Simulation summary

When an isolated slab with 6 metal-atom layers built from bulk P42/nmc HfO$_2$ in the (101) orientation (indexed on a 3.6 × 3.6 × 5.2 Å cell, bare, doped with 1 Nb for Hf and 1 N for O per 45 Å² cell, dopants in the middle layers) is calculated with r²SCAN on r²SCAN+rVV10 geometries (remark: not checked against measurements; the doped film is only metastable), the solution energy (taking up monoclinic NbON and giving off monoclinic HfO2) is 0.542 eV per Nb and the doping-induced change in vacuum-level offset (absolute value) is 0.03 eV.